| crystal | theory | remark | electronic dielectric constant | static dielectric constant |
|---|---|---|---|---|
| amorphous Si0.94Zr0.06O1.263N0.491 | r2SCAN+rVV10 | a learned potential made the glass | 2.78 | 5.52 |
| amorphous (SnO2)0.74(Ga2O3)0.105(ZnO)0.155 | r2SCAN+rVV10 | a learned potential made the glass | 4.22 | 15.2 |
| amorphous Ge35Se65 | r2SCAN+rVV10 | a learned potential made the glass | 6.52 | 9.72 |
| amorphous (ZnO)0.727(GeO2)0.203(In2O3)0.07 | r2SCAN+rVV10 | a learned potential made the glass | 3.98 | 12.7 |
| amorphous (In2O3)0.471(GeO2)0.441(SnO2)0.088 | r2SCAN+rVV10 | a learned potential made the glass | 4.04 | 13.9 |
| amorphous (SiO2)0.775(B2O3)0.11(Al2O3)0.046(CaO)0.069 | r2SCAN+rVV10 | a learned potential made the glass | 2.26 | 4.66 |
| amorphous Hf0.85Si0.15O0.959N0.694 | r2SCAN+rVV10 | a learned potential made the glass | 5.30 | 21.3 |
| amorphous Hf0.79Si0.21O1.797N0.135 | r2SCAN+rVV10 | a learned potential made the glass | 4.07 | 16.1 |
| non-crystalline Ga₀.₇₅Ge₀.₂₅Ox | r2SCAN+rVV10 | a learned potential made the glass | 3.42 | 10.9 |
| amorphous (TiO2)0.39(SiO2)0.37(HfO2)0.24 | r2SCAN+rVV10 | a learned potential made the glass | 3.73 | 13.1 |
| amorphous (HfO2)0.54(TiO2)0.46 | r2SCAN+rVV10 | a learned potential made the glass | 4.90 | 24.1 |
| amorphous Ge40As17Se43 | r2SCAN+rVV10 | a learned potential made the glass | 10.8 | 17.5 |